formula  symmetry  case  functional  remark  calculated E_g^dir [eV]  experiment
tetragonal AlSi2TaO8  No. 119  at the lattice parameters of ScSi2TaO8  HSEsol  -  5.783  -
orthorhombic BaTiO3  -  biaxially strained by -1% in the (010) plane  GW (G0W0@PBE)  -  4.006  unstrained BaTiO3 (P4mm): smallest direct gap = 3.05 eV (298 K, optical absorption)
orthorhombic SnGeO4  No. 65  -  LDA  -  1.262  -
tetragonal In5PAs4  No. 119  -  HSE06  -  0.303  -
monoclinic P4S5  No. 11  +1.5% strain along the [001] axis, no transverse cell relaxation  PBE0  -  4.115  -
monoclinic BaSeS  No. 9  -  PBE0@PBE  -  2.686  -
orthorhombic MgCdSSe  No. 25  biaxially strained by -3% in the (001) plane  PBEsol  -  1.534  -
Ba2LuNbO6  Fm-3m  -  HSE06@PBE  -  4.831  -
rhombohedral AlBN2  No. 160  -  GLLB-SC  -  6.221  -
GeBi2Te4  -  two-dimensional structure  PBE  doubtful  1.211  -
orthorhombic La2YAl3O9  No. 65  biaxially strained by +3.6% in the (001) plane  HSE06@PBE  -  4.781  -
tetragonal AlInGa6As8  No. 121  +1% strain along the [100] axis, no transverse cell relaxation  HSE06@PBE  -  1.346  -
rhombohedral In2O3  -  -2.4% (0001) biaxial strain, out-of-plane dimension fixed  HSE06@PBE  -  2.972  unstrained In2O3 (bixbyite, Ia-3): optical gap = 3.71 eV
zinc-blende CuBr  -  biaxially strained by -1% in the (111) plane  GW (G0W0@PBE)  -  1.252  unstrained CuBr (F-43m): band gap = 3.08 eV (direct)
trigonal Na6S5O  No. 143  -  PBEsol  -  1.229  -
Hf3SnS8  -  two-dimensional structure  PBE  doubtful: the gap is so narrow that the bands may be crossed or inverted  0.116  -